Computed values

At the HSE06 level, a polar-face SiO$_2$/4H-SiC structure with one Si atom near the interface replaced by C (1.3 Å from the C-face 4H-SiC (000$\bar{1}$) interface (interface 2) into the amorphous SiO$_2$, bonded to 4 O) (remark: one site in one model; a metastable level; this method missed its lab check; includes rebonding) shows an E$_{vert}$(+2 → +1) − E$_V$ in 4H-SiC of 1.16 eV, a reorganisation energy released in charge state +1 after vertical charge transition from +2 of 1.06 eV and a configuration-coordinate difference ΔQ between the +2 and +1 charge states of 8.8 amu^½ Å.